A defect pair of the H interstitial and Ti incorporated on the Al sublattice (H_i–Ti_Al) in w-AlN (minimum-energy configuration at every charge state) was studied in DFT-r2SCAN (remark: not checked against measurements), where its lowest eigenvalue of the elastic dipole tensor in charge state 0 (positive for lattice expansion) equals 6.3 eV, its P_2 (q = 0), elastic dipole tensor eigenvalue with P_1 ≤ P_2 ≤ P_3 (positive for expansion) equals 7.7 eV and its P_1 in the 0 charge state (elastic dipole principal values ordered P_1 ≥ P_2 ≥ P_3, positive for dilatation of the crystal) equals 8.2 eV.

C on Si's site next to a vacancy of Si in diamond cubic Si [Fd-3m] (in the lowest form on its migration path) was studied in DFT-HSE06 (remark: a rival form or path lies close; the same calculation in r2SCAN missed its lab check), where its lowest eigenvalue of the elastic dipole tensor in charge state 0 (positive for lattice expansion) equals -33.1 eV, its P_2 (q = 0), elastic dipole tensor eigenvalue with P_1 ≤ P_2 ≤ P_3 (positive for expansion) equals -16.7 eV and its P_1 in the 0 charge state (elastic dipole principal values ordered P_1 ≥ P_2 ≥ P_3, positive for dilatation of the crystal) equals -4.6 eV.

Within DD-r²SCAN, C incorporated on the O sublattice (CO) in B4 ZnO (minimum-energy configuration at every charge state) (remark: not checked against measurements) is found to have a lowest principal elastic dipole moment at charge -1 and E_F = E_v (positive sign: defect expands the lattice) of 0.1 eV, an intermediate principal value of the elastic dipole tensor (positive = expansive) for charge state -1, Fermi level at the VBM of 4.0 eV and a maximum principal elastic dipole, charge -1, E_F − E_VBM = 0 (positive for expansion) of 4.1 eV.

Interstitial H next to interstitial H in θ-Al2O3 [C2/m] (in its lowest form at each charge) was studied in DD-r²SCAN (remark: the pair may not be bound; not checked against measurements), where its lowest principal elastic dipole moment at charge +2 and E_F = E_v (positive sign: defect expands the lattice) equals -1.2 eV, its intermediate principal value of the elastic dipole tensor (positive = expansive) for charge state +2, Fermi level at the VBM equals 8.4 eV and its maximum principal elastic dipole, charge +2, E_F − E_VBM = 0 (positive for expansion) equals 13.5 eV.

Within DFT-r2SCAN, the Ga interstitial (Ga_i) in baddeleyite (ZrO2) (lowest-energy state along the hop path) (remark: a rival form or path lies close; not checked against measurements) is found to have a lowest principal elastic dipole moment at charge +3 and E_F = E_v (positive sign: defect expands the lattice) of -0.9 eV, an intermediate principal value of the elastic dipole tensor (positive = expansive) for charge state +3, Fermi level at the VBM of 11.1 eV and a maximum principal elastic dipole, charge +3, E_F − E_VBM = 0 (positive for expansion) of 20.3 eV.

Be on Ga's site in wurtzite GaN [P63mc] (in its lowest form at each charge) was studied in DD-r²SCAN (remark: not checked against measurements), where its lowest eigenvalue of the elastic dipole tensor in charge state 0 (positive for lattice expansion) equals -5.6 eV, its P_2 (q = 0), elastic dipole tensor eigenvalue with P_1 ≤ P_2 ≤ P_3 (positive for expansion) equals -5.6 eV and its P_1 in the 0 charge state (elastic dipole principal values ordered P_1 ≥ P_2 ≥ P_3, positive for dilatation of the crystal) equals -1.2 eV.

Mo incorporated on the Si sublattice (MoSi) in 4H-SiC (minimum-energy configuration at every charge state) was studied in DFT-HSE06 (remark: not checked against measurements), where its lowest principal elastic dipole moment at charge +1 and E_F = E_v (positive sign: defect expands the lattice) equals 2.2 eV, its intermediate principal value of the elastic dipole tensor (positive = expansive) for charge state +1, Fermi level at the VBM equals 10.2 eV and its maximum principal elastic dipole, charge +1, E_F − E_VBM = 0 (positive for expansion) equals 12.8 eV.

Within DFT-r2SCAN, C on O's site next to a vacancy of O in beta-Ga2O3 [C2/m] (in its lowest form at each charge) (remark: not checked against measurements) is found to have a lowest principal elastic dipole moment at charge +2 and E_F = E_v (positive sign: defect expands the lattice) of -1.0 eV, an intermediate principal value of the elastic dipole tensor (positive = expansive) for charge state +2, Fermi level at the VBM of 9.1 eV and a maximum principal elastic dipole, charge +2, E_F − E_VBM = 0 (positive for expansion) of 14.1 eV.

Within DFT-HSE06, an O vacancy defect (VO) in α-quartz SiO2 (minimum-energy configuration at every charge state) (remark: not checked against measurements) is found to have a lowest principal elastic dipole moment at charge +2 and E_F = E_v (positive sign: defect expands the lattice) of -4.0 eV, an intermediate principal value of the elastic dipole tensor (positive = expansive) for charge state +2, Fermi level at the VBM of -0.8 eV and a maximum principal elastic dipole, charge +2, E_F − E_VBM = 0 (positive for expansion) of 2.2 eV.

Within DFT-HSE06, Mn incorporated on the In sublattice (MnIn) in bixbyite In2O3 [Ia-3] (minimum-energy configuration at every charge state) (remark: the supercell may bias an open shell's anisotropy; not checked against measurements) is found to have a lowest principal elastic dipole moment at charge +1 and E_F = E_v (positive sign: defect expands the lattice) of -12.6 eV, an intermediate principal value of the elastic dipole tensor (positive = expansive) for charge state +1, Fermi level at the VBM of -12.6 eV and a maximum principal elastic dipole, charge +1, E_F − E_VBM = 0 (positive for expansion) of -9.0 eV.

Within DFT-r2SCAN, the Na interstitial (Na_i) in rutile GeO2 (lowest-energy state along the hop path) (remark: not checked against measurements) is found to have a lowest principal elastic dipole moment at charge +1 and E_F = E_v (positive sign: defect expands the lattice) of 7.2 eV, an intermediate principal value of the elastic dipole tensor (positive = expansive) for charge state +1, Fermi level at the VBM of 17.5 eV and a maximum principal elastic dipole, charge +1, E_F − E_VBM = 0 (positive for expansion) of 26.9 eV.

Li on Ru's site in hcp Ru [P63/mmc] was studied in RPBE (remark: the same calculation in PBEsol missed its lab check), where its lowest principal value of the force dipole tensor (positive when it dilates the crystal) equals -2.6 eV, its second-largest principal component of the elastic dipole tensor (positive if the defect expands the lattice) equals -2.6 eV and its elastic dipole tensor, max. principal value (> 0 for expansion) equals -0.5 eV.